Simulation summary

Crystal; Symmetry; System; observed; Theory; Remark; Result
langasite-type NbAl3Ca3Si2O14; -; positive charge carriers (holes); -; HSE06 + SOC; The holes are so heavy that they may hop rather than move in bands, which the calculation assumes; "Seebeck coefficient at 900 K (doping 1e+18 per cm³) 845 μV/K; Seebeck coefficient at 900 K (doping 1e+19 per cm³) 647 μV/K; Seebeck coefficient at 900 K (doping 1e+20 per cm³) 448 μV/K; Seebeck coefficient at 900 K (doping 1e+21 per cm³) 250 μV/K"
BaFe2P4O14; P-1; -; -; r²SCAN+U; -; "mean on site force constant (Ba) 77 N/m; mean on site force constant (Fe) 264 N/m; mean on site force constant (P) 1007 N/m; mean on site force constant (O) 361 N/m"
BaTe3O7; P21/c; -; -; r2SCAN; -; "rms displacement along one axis at 0 K (Ba) 0.043 Å; rms displacement along one axis at 0 K (Te) 0.036 Å; rms displacement along one axis at 0 K (O) 0.064 Å"
HfO2; Pbca; -; HfO2 (phase not stated): static permittivity 25 (gate dielectric); r2SCAN; -; static dielectric constant 18.1